Computed values

| compound | space group | functional | result | lab value |
|---|---|---|---|---|
| Tb1 Tl1 | Pm-3m, cubic | DFT-PBEsol | room-temperature resistivity 35.0 μΩ·cm | - |
| Cd1 Cl4 Pb1 | I41/a, tetragonal | r2SCAN+rVV10 | magnetic moment per atom 0.00 μB per atom | - |
| Ag2 Sr1 | Imma, orthorhombic | r2SCAN+rVV10 | magnetic moment per atom 0.00 μB per atom | - |
| Au1 H4 Li4 Pt3 | P4/mmm, tetragonal | DFT-r2SCAN | electrical resistivity due to phonon scattering at 300 K along the least resistive direction 2.41 μΩ·cm; ratio of the largest to the smallest principal resistivity 2.26; Ziman resistivity ρe-ph at T = 77 K (r²SCAN) 0.50 μΩ·cm; phonon-limited (1/ρ)(dρ/dT) at T = 300 K from r2SCAN 0.555 % per K; τ_Drude (300 K, r2SCAN) 22.8 fs; unscreened plasma frequency ωp from the r²SCAN functional 7.48 eV | - |
| LaTcPO | P4/nmm | PET-MAD | temperature derivative of pressure at constant volume and 300 K from a machine-learned interatomic potential 1.64 MPa/K | - |
| Bi2 Ge1 Se4 | R3m, rhombohedral | r2SCAN+rVV10 | magnetic moment per atom 0.00 μB per atom | - |
| La1 Rh1 Si2 | Cmcm, orthorhombic | isotropic Eliashberg theory in PBEsol | Tc (isotropic Migdal–Eliashberg) 3.2 K | superconducting temperature = 3.42 K (oC16 (CeNiSi2 type)) |
| Hf2 Li1 Re1 | Fm-3m, cubic | DFT-r2SCAN | volume 17.5 Å³ per atom | - |
| Hg2 Tm1 Zn1 | Fm-3m, cubic | DFT-r2SCAN | ΔHf -0.34 eV/atom | - |
| Ba1 O3 Ta1 | Pm-3m, cubic | r2SCAN+rVV10 | magnetic moment per atom 0.00 μB per atom | - |
| Be2 O4 Si2 Th3 | I4/mmm, tetragonal | DFT-r2SCAN | volume 15.4 Å³ per atom | - |
| Ga3 Li1 Pd2 | P-3m1, trigonal | DFT-r2SCAN | mean linear thermal expansion coefficient at 300 K within the full quasi-harmonic approximation (r2SCAN) 23.8 10⁻⁶/K; r2SCAN phonon-mode CTE compensation ratio −α_neg/α_pos at 300 K 0.0 % | - |